Within rev-vdW-DF2, rock-salt LaTe (Fm-3m) is found to have a density of states within about 0.4 eV of the Fermi energy of 0.557 states/eV per atom.